## Ni₂Si(001)/BaCl₂(100) interface
r2SCAN+rVV10 results
shortest interatomic distance across the interface: 2.22 Å
potential step due to the interface dipole: 0.349 eV

## Fe(110)/cubic CdS(110) interface
r2SCAN+rVV10 results
shortest interatomic distance across the interface: 2.32 Å
potential step due to the interface dipole: 0.404 eV

## Cu₂GeTe₃(010)/SrO₂(001) interface
r2SCAN+rVV10 results
shortest interatomic distance across the interface: 2.86 Å
potential step due to the interface dipole: 0.314 eV

## In(110)/IrSi(101) interface, fit 2
r2SCAN+rVV10 results
shortest interatomic distance across the interface: 2.71 Å
work function of In minus that of IrSi: -1.24 eV

## Si(100)/Ge(100) interface, fit 2
r2SCAN+rVV10 results
shortest interatomic distance across the interface: 2.42 Å
potential step due to the interface dipole: 0.308 eV

## Fm-3m YSb(100) on I41/amd GdVO4(110)
r2SCAN+rVV10 results
shortest interatomic distance across the interface: 2.21 Å
potential step due to the interface dipole: -0.632 eV

## P63/mmc Hf(0001) on Fm-3m Be2C(111), fit 2
r2SCAN+rVV10 results
shortest interatomic distance across the interface: 2.39 Å
potential step due to the interface dipole: 2.02 eV

## cubic C(110)/rhombohedral GeTe(112̄0) interface
r2SCAN+rVV10 results
shortest interatomic distance across the interface: 2.01 Å

## Fm-3m LaSe(100) on I-4 BPO4(100)
r2SCAN+rVV10 results
shortest interatomic distance across the interface: 2.36 Å
potential step due to the interface dipole: -2.55 eV

## C2/m Pt3Si(11-1) on P3121 GaAsO4(0001)
r2SCAN+rVV10 results
shortest interatomic distance across the interface: 1.71 Å
potential step due to the interface dipole: -0.150 eV

## R-3m Bi(01-12) on Aea2 Si2CN4(100)
r2SCAN+rVV10 results
shortest interatomic distance across the interface: 2.31 Å
potential step due to the interface dipole: -1.41 eV

## TaNi₂(110)/K₂O(111) interface
r2SCAN+rVV10 results
shortest interatomic distance across the interface: 2.01 Å
potential step due to the interface dipole: 5.56 eV

## Ag(100)/In₂Si₂O₇(010) interface, fit 3
r2SCAN+rVV10 results
shortest interatomic distance across the interface: 2.27 Å
potential step due to the interface dipole: -0.519 eV

## ScNi₂(111)/ZnTe(110) interface
r2SCAN+rVV10 results
shortest interatomic distance across the interface: 2.30 Å
potential step due to the interface dipole: -0.222 eV

## P21212 Pd7Se4(100) on R-3m GeSb2Te4(0001)
r2SCAN+rVV10 results
shortest interatomic distance across the interface: 2.56 Å
potential step due to the interface dipole: 0.289 eV

## Ta(100)/BaZrO₃(100) interface
r2SCAN+rVV10 results
shortest interatomic distance across the interface: 2.08 Å
potential step due to the interface dipole: 1.30 eV

## YGe₃(010)/Te₂SO₇(010) interface
r2SCAN+rVV10 results
shortest interatomic distance across the interface: 2.30 Å
potential step due to the interface dipole: -5.75 eV

## Im-3m Fe(110) on P42/mnm MgF2(100)
r2SCAN+rVV10 results
shortest interatomic distance across the interface: 2.11 Å
potential step due to the interface dipole: 0.241 eV

## rock-salt NbN(100)/SrO(100) interface
r2SCAN+rVV10 results
shortest interatomic distance across the interface: 2.38 Å
potential step due to the interface dipole: 1.69 eV

## Zr(101̄0)/CaO(100) interface
r2SCAN+rVV10 results
shortest interatomic distance across the interface: 2.20 Å
potential step due to the interface dipole: 3.08 eV

## Pm-3m PbTiO3(100) on Fd-3m Si(100)
r2SCAN+rVV10 results
shortest interatomic distance across the interface: 1.75 Å

## YbIn(110)/hexagonal BN(0001) interface
r2SCAN+rVV10 results
shortest interatomic distance across the interface: 3.49 Å
potential step due to the interface dipole: 0.908 eV

## P4/mmm FePt(001) on F-43m BeTe(110)
r2SCAN+rVV10 results
shortest interatomic distance across the interface: 2.30 Å
potential step due to the interface dipole: 0.0758 eV

## NbSe₂(0001)/hexagonal MoTe₂(0001) interface
r2SCAN+rVV10 results
shortest interatomic distance across the interface: 3.74 Å
potential step due to the interface dipole: 0.929 eV

## TaC(100)/AgI(100) interface, fit 2
r2SCAN+rVV10 results
shortest interatomic distance across the interface: 2.23 Å
potential step due to the interface dipole: -0.804 eV

## TiN(100)/Dy₂O₂Te(101) interface
r2SCAN+rVV10 results
shortest interatomic distance across the interface: 2.14 Å
potential step due to the interface dipole: 0.803 eV

## Al(111)/AlPO₄(0001) interface
r2SCAN+rVV10 results
shortest interatomic distance across the interface: 1.81 Å
potential step due to the interface dipole: -2.30 eV

## rock-salt NbN(100)/rhombohedral MoS₂(0001) interface
r2SCAN+rVV10 results
shortest interatomic distance across the interface: 2.68 Å
potential step due to the interface dipole: -1.45 eV

## MoO₃(100)/cubic C(100) interface, fit 2
r2SCAN+rVV10 results
shortest interatomic distance across the interface: 1.22 Å

## Ta₂C(0001)/B₆As(011̄2) interface
r2SCAN+rVV10 results
shortest interatomic distance across the interface: 2.35 Å
potential step due to the interface dipole: 0.826 eV

## NdS(100)/YPtSb(100) interface
r2SCAN+rVV10 results
shortest interatomic distance across the interface: 2.28 Å
potential step due to the interface dipole: -1.47 eV

## Im-3m Ta(110) on P212121 BaGeO3(001), fit 2
r2SCAN+rVV10 results
shortest interatomic distance across the interface: 2.10 Å
potential step due to the interface dipole: 3.50 eV